Si-N bond scission by aqueous HF in SiF₃-N(SiH₃)₂ (a model cluster for Si3N4), explicit solvation by 3 further H2O, 1 mol dm⁻³ etchant, by an associative mechanism | r2SCAN-D4/SMD//B3LYP-D4 (remark: this method missed its lab check; ωB97M-V's Si-N barriers are far below those from measured etch rates) | effective activation Gibbs energy at 25 °C (maximum rise above the lowest preceding minimum, reactants included): 30.6 kJ mol⁻¹ | log₁₀(k_TST/s⁻¹) per bond (25 °C, [etchant] = 1 M): 7.4
Ge–H cleavage of GeH(GeH₃)₂-H by HF₂⁻ (germanium cluster model, aqueous), 6 additional explicit water molecules, 1 M etchant, direct pathway without adduct formation | ωB97M-V/C-PCM//B3LYP-D4 (remark: this method missed its lab check; ωB97M-V's barriers for Ge and SiGe are far above those from measured etch rates) | effective activation Gibbs energy at 25 °C (maximum rise above the lowest preceding minimum, reactants included): 143.6 kJ mol⁻¹ | log₁₀(k_TST/s⁻¹) per bond (25 °C, [etchant] = 1 M): -12.4
aqueous-phase Al–O bond breaking by the HF₂⁻ anion in aluminum silicate modeled by the Al(OH)₂(H₂O)-OSi(OH)₃ cluster, plus 3 explicit H2O, etchant conc. 1 M, route beginning with attachment of the incoming group to the metal | r2SCAN-D4/SMD//B3LYP-D4 (remark: this method missed its lab check; the metal has fewer neighbors than in many solids, so may react far more easily than its film; the metal may hold too few waters; ωB97M-V's barriers on metals are below measured ones; forms with a further bridge, which can be much lower, were left out) | effective activation Gibbs energy at 25 °C (maximum rise above the lowest preceding minimum, reactants included): 46.5 kJ mol⁻¹ | log₁₀(k_TST/s⁻¹) per bond (25 °C, [etchant] = 1 M): 4.6
Si(NHSiH₃)(OH)₂-NHSiH₃ + H₃O⁺ acid hydrolysis reaction in water (Si–N cleavage, silicon nitride cluster model), 3 additional explicit waters, etchant concentration 1 mol/L, associative mechanism, alternative to the lowest-energy path located | LC-ωPBE-D3(BJ)/SMD//B3LYP-D4 (remark: this method missed its lab check; ωB97M-V's Si-N barriers are far below those from measured etch rates) | effective activation Gibbs energy at 25 °C (maximum rise above the lowest preceding minimum, reactants included): 50.6 kJ mol⁻¹
breaking of the silicon-silicon bond in SiH₂(OH)-Si(OH)₃ (a molecular model of silicon) by the HF₂⁻ ion in water, 3 additional explicit waters, etchant concentration 1 mol/L, associative mechanism, alternative to the lowest-energy path located | r2SCAN-D4/SMD//B3LYP-D4 (remark: this method missed its lab check) | effective activation Gibbs energy at 25 °C (maximum rise above the lowest preceding minimum, reactants included): 90.0 kJ mol⁻¹
wet-etch step in which aqueous H₂O₂ breaks the Si-O bond of the SiO₂ cluster model Si(OH)₃-OSiH₃ while keeping its own O-O bond, 3 additional explicit waters, etchant concentration 1 mol/L, associative mechanism, alternative to the lowest-energy path located | PBE0-D3(BJ)/SMD//B3LYP-D4 (remark: this method missed its lab check) | effective activation Gibbs energy at 25 °C (maximum rise above the lowest preceding minimum, reactants included): 96.3 kJ mol⁻¹
Ga–N bond cleavage in GaCl₂(H₂O)-NH₂ (a cluster model of GaN) by H₃PO₄ in aqueous solution, plus 3 explicit H2O, etchant conc. 1 M, route beginning with attachment of the incoming group to the metal | LC-ωPBE-D3(BJ)/SMD//B3LYP-D4 (remark: this method missed its lab check; the metal has fewer neighbors than in many solids, so may react far more easily than its film; the metal may hold too few waters; ωB97M-V's barriers on metals are below measured ones) | effective activation Gibbs energy at 25 °C (maximum rise above the lowest preceding minimum, reactants included): 64.1 kJ mol⁻¹ | log₁₀(k_TST/s⁻¹) per bond (25 °C, [etchant] = 1 M): 1.6
SiF₃-OGe(OH)₃ + OH⁻ reaction (aqueous, Si-O cleavage, SiGe oxide cluster model), 3 additional explicit waters, etchant concentration 1 mol/L, associative mechanism, alternative to the lowest-energy path located | LC-ωPBE-D3(BJ)/SMD//B3LYP-D4 (remark: this method missed its lab check) | effective activation Gibbs energy at 25 °C (maximum rise above the lowest preceding minimum, reactants included): 84.9 kJ mol⁻¹
the aqueous cleavage of the Ge-O bond of Ge(GeH3)3-OH (a cluster model of germanium) by H2O2 (keeping its O-O bond), 3 further explicit waters, etchant at 1 mol/L, associative path | ωB97M-V/SMD//B3LYP-D4 (remark: this method missed its lab check) | effective activation Gibbs energy at 25 °C (maximum rise above the lowest preceding minimum, reactants included): 104.5 kJ mol⁻¹ | log₁₀(k_TST/s⁻¹) per bond (25 °C, [etchant] = 1 M): -5.5 | Eyring log(k_2/M⁻¹ s⁻¹) per bond at 25 °C and infinite dilution: -5.5
Si-O bond breaking by HF in the water-solvated Si(CH₃)₃-OSiH₃ cluster model of a low-permittivity organosilicate, explicit solvation by 3 further H2O, 1 mol dm⁻³ etchant, by an associative mechanism | LC-ωPBE-D3(BJ)/SMD//B3LYP-D4 (remark: this method missed its lab check) | effective activation Gibbs energy at 25 °C (maximum rise above the lowest preceding minimum, reactants included): 111.0 kJ mol⁻¹ | log₁₀(k_TST/s⁻¹) per bond (25 °C, [etchant] = 1 M): -6.7
the aqueous cleavage of the Si-O bond of Si(OH)2F-OH by F⁻, 3 further explicit waters, etchant at 1 mol/L, an alternative to the lowest path found, associative path | LC-ωPBE-D3(BJ)/SMD//B3LYP-D4 (remark: this method missed its lab check) | effective activation Gibbs energy at 25 °C (maximum rise above the lowest preceding minimum, reactants included): 84.1 kJ mol⁻¹
Si–O scission (cluster: Si(OSiH₃)(CH₃)₂-OSiH₃, model for: low-k OSG, etchant: aq. OH⁻), explicit solvation by 3 further H2O, 1 mol dm⁻³ etchant, by an associative mechanism | PBE0-D3(BJ)/SMD//B3LYP-D4 (remark: this method missed its lab check) | effective activation Gibbs energy at 25 °C (maximum rise above the lowest preceding minimum, reactants included): 70.9 kJ mol⁻¹ | log₁₀(k_TST/s⁻¹) per bond (25 °C, [etchant] = 1 M): 0.4
Si–Si bond breaking by F⁻ attack on SiH₂F-SiH₃ in water (cluster model for Si), explicit solvation by 3 further H2O, 1 mol dm⁻³ etchant, by an associative mechanism | ωB97M-V/C-PCM//B3LYP-D4 (remark: this method missed its lab check; rough, as its top isn't a saddle) | effective activation Gibbs energy at 25 °C (maximum rise above the lowest preceding minimum, reactants included): 64.7 kJ mol⁻¹ | log₁₀(k_TST/s⁻¹) per bond (25 °C, [etchant] = 1 M): 1.5
Ge–Cl bond-breaking reaction in the aqueous acid hydrolysis of Ge(OH)₃-Cl by H₃O⁺, 3 additional explicit waters, etchant concentration 1 mol/L, associative mechanism, alternative to the lowest-energy path located | PBE0-D3(BJ)/SMD//B3LYP-D4 (remark: this method missed its lab check; probably too high, as the hydronium must stay beside the bond) | effective activation Gibbs energy at 25 °C (maximum rise above the lowest preceding minimum, reactants included): 79.4 kJ mol⁻¹
the aqueous cleavage of the Ga-O bond of Ga(OH)F(H2O)-OGa(OH)2(H2O) (a cluster model of Ga2O3) by F⁻, 3 further explicit waters, etchant at 1 mol/L, a path on which the metal first binds the new group | ωB97M-V/C-PCM//B3LYP-D4 (remark: this method missed its lab check; the metal has fewer neighbors than in many solids, so may react far more easily than its film; the metal may hold too few waters; ωB97M-V's barriers on metals are below measured ones; forms with a further bridge, which can be much lower, were left out) | effective activation Gibbs energy at 25 °C (maximum rise above the lowest preceding minimum, reactants included): 19.2 kJ mol⁻¹ | log₁₀(k_TST/s⁻¹) per bond (25 °C, [etchant] = 1 M): 9.4
oxidative attack of HO₂⁻ on the Si–Si bond of the SiH₂(OH)–SiF₃ cluster model of Si in water, 3 additional explicit water molecules, 1 M etchant, stepwise oxidation, alternative to the lowest pathway found | LC-ωPBE-D3(BJ)/SMD//B3LYP-D4 (remark: this method missed its lab check) | effective activation Gibbs energy at 25 °C (maximum rise above the lowest preceding minimum, reactants included): 55.2 kJ mol⁻¹
rupture of the Ge–Si bond of Ge(SiH₃)(OH)₂-SiH₃ (a molecular model of SiGe) in water on attack by HO₂⁻ (whose O–O linkage stays intact), explicit solvation by 3 further H2O, 1 mol dm⁻³ etchant, by an associative mechanism | LC-ωPBE-D3(BJ)/SMD//B3LYP-D4 (remark: this method missed its lab check; ωB97M-V's barriers for Ge and SiGe are far above those from measured etch rates) | effective activation Gibbs energy at 25 °C (maximum rise above the lowest preceding minimum, reactants included): 101.4 kJ mol⁻¹ | log₁₀(k_TST/s⁻¹) per bond (25 °C, [etchant] = 1 M): -5.0
aqueous cleavage of the B-N bond of B(OH)2-NHB(NH2)2 (a cluster model of boron nitride) by HF, explicit solvation by 3 further H2O, 1 mol dm⁻³ etchant, by an associative mechanism | PBE0-D3(BJ)/SMD//B3LYP-D4 (remark: this method missed its lab check) | effective activation Gibbs energy at 25 °C (maximum rise above the lowest preceding minimum, reactants included): 62.4 kJ mol⁻¹ | log₁₀(k_TST/s⁻¹) per bond (25 °C, [etchant] = 1 M): 1.9
wet-etch step in which aqueous OH⁻ cleaves Ge(OH)₃-H at the Ge-H bond, 3 additional explicit waters, etchant concentration 1 mol/L, associative mechanism, alternative to the lowest-energy path located | ωB97M-V/C-PCM//B3LYP-D4 (remark: this method missed its lab check; ωB97M-V's barriers for Ge and SiGe are far above those from measured etch rates) | effective activation Gibbs energy at 25 °C (maximum rise above the lowest preceding minimum, reactants included): 99.0 kJ mol⁻¹
cleavage of the Sc–N bond by aqueous F⁻ in the Sc(OH)₂(H₂O)-NHSc(OH)₂(H₂O) cluster model of ScN, plus 3 explicit H2O, etchant conc. 1 M, route beginning with attachment of the incoming group to the metal | ωB97M-V/C-PCM//B3LYP-D4 (remark: this method missed its lab check; the metal has fewer neighbors than in many solids, so may react far more easily than its film; the metal may hold too few waters; ωB97M-V's barriers on metals are below measured ones; forms with a further bridge, which can be much lower, were left out) | effective activation Gibbs energy at 25 °C (maximum rise above the lowest preceding minimum, reactants included): 53.6 kJ mol⁻¹ | log₁₀(k_TST/s⁻¹) per bond (25 °C, [etchant] = 1 M): 3.4
the aqueous cleavage of the Si-O bond of Si(OH)3-OSi(OH)3 (a cluster model of SiO2) by water (helped by HF), 3 further explicit waters, etchant at 1 mol/L, associative path | LC-ωPBE-D3(BJ)/SMD//B3LYP-D4 (remark: this method missed its lab check) | effective activation Gibbs energy at 25 °C (maximum rise above the lowest preceding minimum, reactants included): 87.2 kJ mol⁻¹ | log₁₀(k_TST/s⁻¹) per bond (25 °C, [etchant] = 1 M): -2.5
aqueous cleavage of the Si-O bond of Si(CH3)2(CH2OC(O)(C(CH3)(=CH2)))-OCH2CH3 by OH⁻, explicit solvation by 3 further H2O, 1 mol dm⁻³ etchant, by an associative mechanism | LC-ωPBE-D3(BJ)/SMD//B3LYP-D4 (remark: this method missed its lab check) | effective activation Gibbs energy at 25 °C (maximum rise above the lowest preceding minimum, reactants included): 66.7 kJ mol⁻¹ | log₁₀(k_TST/s⁻¹) per bond (25 °C, [etchant] = 1 M): 1.1
aqueous hydrolysis of the silicon model compound SiH₂(SiH₃)-SiH₃ at the Si-Si bond, alternative direct route with no adduct rather than the lowest route found, in neat water with 3 additional explicit waters | DLPNO-CCSD(T)/CBS//B3LYP-D4 plus ωB97M-V/SMD solvation (remark: this method missed its lab check) | effective activation Gibbs energy at 25 °C (maximum rise above the lowest preceding minimum, reactants included): 156.6 kJ mol⁻¹
H₂PO₄⁻-assisted hydrolysis of the Si–O bond in Si(OH)₃-OSiH₃ (SiO₂ cluster model) in aqueous solution, explicit solvation by 3 further H2O, 1 mol dm⁻³ etchant, by an associative mechanism | LC-ωPBE-D3(BJ)/SMD//B3LYP-D4 (remark: this method missed its lab check) | effective activation Gibbs energy at 25 °C (maximum rise above the lowest preceding minimum, reactants included): 52.9 kJ mol⁻¹ | log₁₀(k_TST/s⁻¹) per bond (25 °C, [etchant] = 1 M): 3.5
aqueous cleavage of the Si-Si bond of SiH2-SiH2 in the ring SiH2(SiH2)4 (a cluster model of amorphous silicon) by F⁻, 3 additional explicit waters, etchant concentration 1 mol/L, associative mechanism, alternative to the lowest-energy path located | ωB97M-V/C-PCM//B3LYP-D4 (remark: this method missed its lab check; rough, as a constrained structure stands in for a saddle) | effective activation Gibbs energy at 25 °C (maximum rise above the lowest preceding minimum, reactants included): 73.7 kJ mol⁻¹
aqueous-phase attack of the OH⁻ ion that cleaves the Si–N bond of Si(NH₂)₂(OH)-NHSiH₃ (a cluster representing silicon nitride), explicit solvation by 3 further H2O, 1 mol dm⁻³ etchant, by an associative mechanism | LC-ωPBE-D3(BJ)/SMD//B3LYP-D4 (remark: this method missed its lab check; ωB97M-V's Si-N barriers are far below those from measured etch rates) | effective activation Gibbs energy at 25 °C (maximum rise above the lowest preceding minimum, reactants included): 60.1 kJ mol⁻¹ | log₁₀(k_TST/s⁻¹) per bond (25 °C, [etchant] = 1 M): 2.3
hydrolysis of the Si–Ge bond in the SiGe cluster model SiH(OH)₂-GeH₃ by H2O in aqueous solution, 3 further explicit waters, in pure water, a second alternative to the lowest path found, associative path | PBE0-D3(BJ)/SMD//B3LYP-D4 (remark: this method missed its lab check; ωB97M-V's barriers for Ge and SiGe are far above those from measured etch rates) | effective activation Gibbs energy at 25 °C (maximum rise above the lowest preceding minimum, reactants included): 82.7 kJ mol⁻¹
Ge–O bond cleavage in Ge(OH)₃-OGeH₃ (a cluster model of GeO₂) by H₃PO₄ in aqueous solution, explicit solvation by 3 further H2O, 1 mol dm⁻³ etchant, by an associative mechanism | ωB97M-V/SMD//B3LYP-D4 (remark: this method missed its lab check) | effective activation Gibbs energy at 25 °C (maximum rise above the lowest preceding minimum, reactants included): 34.2 kJ mol⁻¹ | log₁₀(k_TST/s⁻¹) per bond (25 °C, [etchant] = 1 M): 6.8 | Eyring log(k_2/M⁻¹ s⁻¹) per bond at 25 °C and infinite dilution: 6.8
splitting of the silicon–hydrogen bond of Si(GeH₃)F₂–H (a cluster mimicking SiGe) by HF dissolved in water, explicit solvation by 3 further H2O, 1 mol dm⁻³ etchant, by an associative mechanism | PBE0-D3(BJ)/SMD//B3LYP-D4 (remark: this method missed its lab check) | effective activation Gibbs energy at 25 °C (maximum rise above the lowest preceding minimum, reactants included): 50.3 kJ mol⁻¹ | log₁₀(k_TST/s⁻¹) per bond (25 °C, [etchant] = 1 M): 4.0
the aqueous cleavage of the Zn-O bond of Zn(OH)(H2O)2-OGa(OH)2(H2O) (a cluster model of an oxide of In, Ga, Zn or Sn, such as IGZO or ITO) by HF2⁻, 3 further explicit waters, etchant at 1 mol/L, a path on which the metal first binds the new group | ωB97M-V/SMD//B3LYP-D4 (remark: this method missed its lab check; the metal has fewer neighbors than in many solids, so may react far more easily than its film; the metal may hold too few waters; ωB97M-V's barriers on metals are below measured ones; forms with a further bridge, which can be much lower, were left out) | effective activation Gibbs energy at 25 °C (maximum rise above the lowest preceding minimum, reactants included): 13.4 kJ mol⁻¹ | log₁₀(k_TST/s⁻¹) per bond (25 °C, [etchant] = 1 M): 10.4
aqueous-phase attack of the NH₂O⁻ ion that cleaves the Si–N bond of Si(NH₂)₃-NH₂ (a cluster representing silicon nitride), explicit solvation by 3 further H2O, 1 mol dm⁻³ etchant, by an associative mechanism | r2SCAN-D4/SMD//B3LYP-D4 (remark: this method missed its lab check; ωB97M-V's Si-N barriers are far below those from measured etch rates) | effective activation Gibbs energy at 25 °C (maximum rise above the lowest preceding minimum, reactants included): 50.4 kJ mol⁻¹ | log₁₀(k_TST/s⁻¹) per bond (25 °C, [etchant] = 1 M): 4.0
the aqueous oxidation of the Si-As bond of Si(OH)3-AsH2 (a cluster model of arsenic-doped silicon) by peracetic acid, 3 further explicit waters, etchant at 1 mol/L, an alternative to the lowest path found, multistep oxidation | PBE0-D3(BJ)/SMD//B3LYP-D4 (remark: this method missed its lab check) | effective activation Gibbs energy at 25 °C (maximum rise above the lowest preceding minimum, reactants included): 66.4 kJ mol⁻¹